crystal & symmetry & theory & result \\
\hline
Pt5P2 & C2/c & r2SCAN & N(E$_{F}$) including spin-orbit coupling 0.38 per eV per atom; cohesive energy with SOC 5.06 eV atom⁻¹ \\
H$_{4}$N$_{2}$Yb & I4$_{1}$/amd, no. 141 & r2SCAN & N(E$_{F}$) including spin-orbit coupling 0.63 per eV per atom \\
CrCuO$_{6}$Te & P4$_{2}$nm, no. 102 & r2SCAN & N(E$_{F}$) including spin-orbit coupling 0.36 per eV per atom \\
Cu$_{2}$GeHgSe$_{3}$Te & Cm, no. 8 & r2SCAN+rVV10 & N(E$_{F}$) including spin-orbit coupling 0.013 per eV per atom \\
HgIn4Te3 & P2/c & r2SCAN+rVV10 & N(E$_{F}$) including spin-orbit coupling 0.31 per eV per atom \\
As$_{4}$Cd$_{2}$GeSn & I$\bar{4}$, no. 82 & r2SCAN+rVV10 & N(E$_{F}$) including spin-orbit coupling 0.002 per eV per atom \\
B2 HfRu & Pm-3m & r2SCAN & N(E$_{F}$) including spin-orbit coupling 0.17 per eV per atom; cohesive energy with SOC 6.94 eV atom⁻¹ \\
Ge$_{2}$Sb$_{2}$Se$_{5}$ & P$\bar{3}$m1, no. 164 & r2SCAN+rVV10 & N(E$_{F}$) including spin-orbit coupling 0.07 per eV per atom \\
tin & Fm$\bar{3}$m, no. 225 & r2SCAN & N(E$_{F}$) including spin-orbit coupling 0.51 per eV per atom \\
Pt2Sn3 & P63/mmc & r2SCAN & N(E$_{F}$) including spin-orbit coupling 0.30 per eV per atom \\
Ag$_{6}$F$_{12}$Sn & R$\bar{3}$, no. 148 & r2SCAN & N(E$_{F}$) including spin-orbit coupling 0.42 per eV per atom \\
BiNPr$_{2}$ & P4/nmm, no. 129 & r2SCAN+rVV10 & N(E$_{F}$) including spin-orbit coupling 0.13 per eV per atom \\
Rb2Sc2InTe6 & C2/m & r2SCAN+rVV10 & N(E$_{F}$) including spin-orbit coupling 0.42 per eV per atom \\
monoclinic VTe2 & C2/m & r2SCAN+rVV10 & N(E$_{F}$) including spin-orbit coupling 0.55 per eV per atom \\
NiAuF & Pmn21 & r2SCAN & N(E$_{F}$) including spin-orbit coupling 0.27 per eV per atom \\
pyrochlore bismuth ruthenate & - & r2SCAN & N(E$_{F}$) including spin-orbit coupling 0.26 per eV per atom \\
Ba3Bi2FeO9 & P-3m1 & r2SCAN+U & N(E$_{F}$) including spin-orbit coupling 0.08 per eV per atom \\
AgTe$_{3}$ & Im$\bar{3}$m, no. 229 & r2SCAN+rVV10 & N(E$_{F}$) including spin-orbit coupling 0.57 per eV per atom \\
Ta2S & Pbcm & r2SCAN & N(E$_{F}$) including spin-orbit coupling 0.35 per eV per atom; cohesive energy with SOC 6.70 eV atom⁻¹ \\
bismuth monosulfide & Cm, no. 8 & r2SCAN+rVV10 & N(E$_{F}$) including spin-orbit coupling 0.11 per eV per atom \\
CFe$_{2}$SiTh & Cmcm, no. 63 & r2SCAN & N(E$_{F}$) including spin-orbit coupling 0.14 per eV per atom \\
GeHfTe & P4/nmm, no. 129 & r2SCAN+rVV10 & N(E$_{F}$) including spin-orbit coupling 0.20 per eV per atom \\
CdHgSeTe & R3m, no. 160 & r2SCAN+rVV10 & N(E$_{F}$) including spin-orbit coupling 0.00 per eV per atom \\
CuMnO$_{6}$Te & P4$_{2}$nm, no. 102 & r2SCAN+U & N(E$_{F}$) including spin-orbit coupling 0.16 per eV per atom \\
barium iridate & C2/c, no. 15 & r2SCAN & N(E$_{F}$) including spin-orbit coupling 0.48 per eV per atom \\
As$_{4}$HgIn$_{4}$Se & R3m, no. 160 & r2SCAN+rVV10 & N(E$_{F}$) including spin-orbit coupling 0.00 per eV per atom \\
B2 AlIr & - & r2SCAN & N(E$_{F}$) including spin-orbit coupling 0.18 per eV per atom; cohesive energy with SOC 6.00 eV atom⁻¹ \\